DFT results

* MoCl$_{4}$_ad on the Si termination of tetragonal MoSi$_{2}$(112) already bearing H adatoms at an areal density of 7.3 nm⁻², 1.24 nm² surface supercell: rev-vdW-DF2 shortest Mo–Si bond length between adsorbate and surface 2.44 Å, shortest Cl–Si bond length between adsorbate and surface 2.22 Å, max. Mo-Cl bond length (adsorbate) 2.58 Å
* MoBr adsorbed on Si-terminated Mo3Si(110) precovered with 14.8 Si per nm², 1.35 nm² cell: rev-vdW-DF2 (remark: the surface itself rearranges; the layer has a lower arrangement that the search missed) shortest Mo–Si bond length between adsorbate and surface 2.40 Å, shortest Mo_ads–Mo_surf distance 3.27 Å, Mo–Br bond length in the adsorbate 2.45 Å